gaseous Ti(NMe2)2(SMe), name: bis(dimethylamido)(methanethiolato)titanium
functional: ωB97M-V//ωB97X-D3(BJ)
remark: not checked against measurements
adiabatic ionization energy (the cation is rearranged): 6.21 eV